First-principles data

Task: estimate the SevenNet-l3i5 (machine-learned potential) result for Pt9Zr2Mg (P4/mmm).
Answer: G_VRH 67.56 GPa, isotropic Young's modulus in the Voigt–Reuss–Hill (VRH) scheme 182.5 GPa, elastic modulus C11 277.8 GPa, elastic modulus C12 167.6 GPa, elastic modulus C13 167.2 GPa and elastic modulus C33 277.2 GPa

Q: What does PET-OMat-S (machine-learned potential) give for Mn5WZr4 (P4/mmm) (at the lattice parameters of Ti4WMn5)?
A: The G_VRH is 93.98 GPa, the isotropic Young's modulus in the Voigt–Reuss–Hill (VRH) scheme is 255.9 GPa, the elastic modulus C11 is 508.1 GPa, the elastic modulus C12 is 213.3 GPa, the elastic modulus C13 is 206.8 GPa and the elastic modulus C33 is 503.6 GPa.

Task: estimate the PET-OMAD-S (machine-learned potential) result for SnIn3Ag12 (Im-3m).
Answer: G_VRH 19.37 GPa, isotropic Young's modulus in the Voigt–Reuss–Hill (VRH) scheme 54.55 GPa, elastic modulus C11 111.6 GPa, elastic modulus C12 91.96 GPa, elastic modulus C44 30.46 GPa and polycrystalline Poisson's ratio ν (Hill average) 0.408

Task: estimate the SevenNet-l3i5 (machine-learned potential) result for AgLi5Se4 (C2/m).
Answer: G_VRH 6.81 GPa, isotropic Young's modulus in the Voigt–Reuss–Hill (VRH) scheme 18.79 GPa, polycrystalline Poisson's ratio ν (Hill average) 0.380, aggregate compressional wave velocity VP 3.254 km/s, vt (polycrystal) 1.432 km/s and elastic Debye temperature θD 169.4 K

Q: What does PET-OMat-S (machine-learned potential) give for Cu6AgCo (Pmm2)?
A: The G_VRH is 44.13 GPa, the isotropic Young's modulus in the Voigt–Reuss–Hill (VRH) scheme is 119.6 GPa, the polycrystalline Poisson's ratio ν (Hill average) is 0.355, the aggregate compressional wave velocity VP is 4.648 km/s, the vt (polycrystal) is 2.203 km/s and the elastic Debye temperature θD is 317.9 K.

Q: What does PET-OMAD-S (machine-learned potential) give for Mo2TaSi2C5 (P3m1)?
A: The G_VRH is 51.93 GPa, the isotropic Young's modulus in the Voigt–Reuss–Hill (VRH) scheme is 144.5 GPa, the elastic modulus C11 is 332.9 GPa, the elastic modulus C12 is 142.5 GPa, the elastic modulus C13 is 156.1 GPa and the elastic modulus C33 is 426.9 GPa.

Task: estimate the PET-OMat-S (machine-learned potential) result for PtEu (P63/mmc).
Answer: G_VRH 30.16 GPa, isotropic Young's modulus in the Voigt–Reuss–Hill (VRH) scheme 78.81 GPa, elastic modulus C11 96.65 GPa, elastic modulus C12 49.49 GPa, elastic modulus C13 44.22 GPa and elastic modulus C33 149.9 GPa

Task: estimate the PET-OMat-S (machine-learned potential) result for Al4AuNi (P3m1).
Answer: G_VRH 32.69 GPa, isotropic Young's modulus in the Voigt–Reuss–Hill (VRH) scheme 88.99 GPa, elastic modulus C11 125.5 GPa, elastic modulus C12 83.32 GPa, elastic modulus C13 90.08 GPa and elastic modulus C33 214.0 GPa

Q: What does MACE-MPA-0 (machine-learned potential) give for CdRbSbCl6 (P312)?
A: The G_VRH is 4.48 GPa, the isotropic Young's modulus in the Voigt–Reuss–Hill (VRH) scheme is 11.90 GPa, the elastic modulus C11 is 26.25 GPa, the elastic modulus C12 is 14.89 GPa, the elastic modulus C13 is 7.93 GPa and the elastic modulus C33 is 9.43 GPa.

Task: estimate the PET-OMat-S (machine-learned potential) result for VLaNO (P4/mmm).
Answer: G_VRH 64.45 GPa, isotropic Young's modulus in the Voigt–Reuss–Hill (VRH) scheme 165.6 GPa, largest normal-mode wavenumber at the simulation cell's Brillouin-zone center 511.2 1/cm, polycrystalline Poisson's ratio ν (Hill average) 0.285, aggregate compressional wave velocity VP 5.987 km/s and vt (polycrystal) 3.283 km/s

Q: What does PET-MAD-S 1.6 (machine-learned potential) give for AlAg2SbSe4 (Cmme)?
A: The G_VRH is 19.02 GPa, the isotropic Young's modulus in the Voigt–Reuss–Hill (VRH) scheme is 51.90 GPa, the polycrystalline Poisson's ratio ν (Hill average) is 0.365, the aggregate compressional wave velocity VP is 3.751 km/s, the vt (polycrystal) is 1.731 km/s and the elastic Debye temperature θD is 206.4 K.

Task: estimate the PET-OMat-S (machine-learned potential) result for Si3Sb4 (P-43m).
Answer: G_VRH 23.81 GPa, isotropic Young's modulus in the Voigt–Reuss–Hill (VRH) scheme 60.39 GPa, elastic modulus C11 66.30 GPa, elastic modulus C12 32.06 GPa, elastic modulus C44 29.69 GPa and polycrystalline Poisson's ratio ν (Hill average) 0.269

Task: estimate the PET-MAD-S 1.6 (machine-learned potential) result for BeMg3S4 (P-43m).
Answer: G_VRH 26.26 GPa, isotropic Young's modulus in the Voigt–Reuss–Hill (VRH) scheme 69.66 GPa, elastic modulus C11 87.79 GPa, elastic modulus C12 56.30 GPa, elastic modulus C44 37.00 GPa and polycrystalline Poisson's ratio ν (Hill average) 0.326

Task: estimate the PET-OMat-S (machine-learned potential) result for Mn2La2CSi2 (C2/m).
Answer: G_VRH 45.16 GPa, isotropic Young's modulus in the Voigt–Reuss–Hill (VRH) scheme 117.0 GPa, polycrystalline Poisson's ratio ν (Hill average) 0.295, aggregate compressional wave velocity VP 5.111 km/s, vt (polycrystal) 2.756 km/s and elastic Debye temperature θD 348.3 K

Task: estimate the MACE-MPA-0 (machine-learned potential) result for Ga4NiCo2Ir (R-3m).
Answer: G_VRH 47.14 GPa, isotropic Young's modulus in the Voigt–Reuss–Hill (VRH) scheme 130.2 GPa, elastic modulus C11 264.3 GPa, elastic modulus C12 143.5 GPa, elastic modulus C13 129.8 GPa and elastic modulus C33 299.5 GPa

Q: What does PET-OMat-S (machine-learned potential) give for Ni4Co3 (R3)?
A: The G_VRH is 98.23 GPa, the isotropic Young's modulus in the Voigt–Reuss–Hill (VRH) scheme is 248.9 GPa, the elastic modulus C11 is 339.7 GPa, the elastic modulus C12 is 112.9 GPa, the elastic modulus C13 is 81.94 GPa and the elastic modulus C33 is 368.3 GPa.